YGa6 on InGaP2(110) by r2SCAN meta-GGA => specific interfacial energy -0.58 J/m^2
SiO<sub>2</sub>/Si(001) graded interface with Ga substituted for Si, 1.69×10¹⁴ atoms/cm² by r2SCAN meta-GGA (remark: energies inside the insulator are largely the cost of charging the slab; an idealized interface; this method failed its lab check) => E(Si site, interior of Si) − E(main interface site) 0.09 eV, energy at the substitutional site in the sixth Si atomic layer relative to the main interface site 0.10 eV, energy change on moving the impurity from the main interface site to a substitutional site in the third atomic layer of Si 0.00 eV, energy with respect to the main interfacial site when replacing Si in the first atomic layer of silicon 0.51 eV, energy at the substitutional site in the second Si atomic layer relative to the main interface site 0.11 eV, E<sub>rel</sub> of an interstitial in the SiO<sub>2</sub> interior vs. the main interface site 2.01 eV
NiSi(011) contact to RuAs<sub>2</sub>(010) by r²SCAN+rVV10 with HSE06 band edges (remark: this method failed a lab check: a barrier's change between two metals on one substrate) => electron injection barrier 0.02 eV, hole injection barrier 0.98 eV
YSi contact on InAlAs<sub>2</sub>(110) by r2SCAN meta-GGA => specific interfacial energy 0.04 J/m^2